{"compound": "GaNb6Ti", "space_group": "Amm2, No. 38", "system": "Si substitutional on Ga, site fraction 1/4", "method": "PET-MAD-S 1.6 (machine-learned potential)", "ΔE_sub [eV]": -0.32}
{"compound": "L12 Fe3Pt", "space_group": "Pm-3m", "system": "Pd substituting for Pt, 1 in 8", "method": "PBEsol", "ΔE_sub [eV]": 0.56}
{"compound": "sphalerite zinc selenide", "system": "Ge substitutional on Zn, site fraction 1/16", "method": "HSE06", "ΔE_sub [eV]": 2.42}
{"compound": "AsB6P5", "space_group": "Cm, No. 8", "system": "S substitutional on P (site 2 of 5), site fraction 1/10", "method": "PBEsol", "ΔE_sub [eV]": 1.54}
{"compound": "Ba4CuMg2Rh", "space_group": "P-6m2, No. 187", "system": "Au substitutional on Cu, site fraction 1/4", "method": "PBEsol", "ΔE_sub [eV]": -1.58}
{"compound": "CSn2Y4", "space_group": "I4/mmm, No. 139", "system": "Ga substitutional on Sn, site fraction 1/10", "method": "SCAN+rVV10", "remark": "doubtful: it includes the strain energy of another functional's geometry", "ΔE_sub [eV]": 1.12}
{"compound": "Li2Nb2SSe3", "space_group": "P3m1, No. 156", "system": "W substitutional on Nb (next to 3 S and 3 Se), site fraction 1/8", "method": "r2SCAN", "ΔE_sub [eV]": 3.09}
{"compound": "O4Sn2Ti", "space_group": "P4_2/mbc, No. 135", "system": "Sc substitutional on Sn, site fraction 1/8", "method": "LDA", "remark": "doubtful: it includes the strain energy of another functional's geometry", "ΔE_sub [eV]": -3.20}